First-principles data

PET-OMat-S (machine-learned potential) gives HfCrTaN3 (P3m1) a bulk modulus of 264 GPa. PET-OMat-S (machine-learned potential) gives ordered CdS0.5Te0.5 (#115) a bulk modulus of 43 GPa. MACE-MPA-0 (machine-learned potential) gives AlCu2InO4 (#164) (on the lattice of ScCu2InO4) a bulk modulus of 85 GPa. LDA predicts that 4H-Si (#194) has a bulk modulus of 97 GPa. Measurements on Si (Fd-3m) find a bulk modulus of 99 GPa (experimental reference value). PBEsol predicts that KAgMnS2 (#119) (remark: not the ground state) has a bulk modulus of 34 GPa. WC predicts that zinc-blende CdTe (on the lattice of HgTe) has a bulk modulus of 38 GPa. When unstrained CdTe (F-43m) is measured, the bulk modulus is 43.7 GPa. r2SCAN gives Be3ZnS3Se (#160) a bulk modulus of 86 GPa. MACE-MPA-0 (machine-learned potential) predicts that RuRhAl2 (#123) has a bulk modulus of 204 GPa.